First-principles data

- CdBaF₄ [Cmcm, no. 63]: PET-MAD-S 1.6 (machine-learned potential) enthalpy of formation -3.29 eV per atom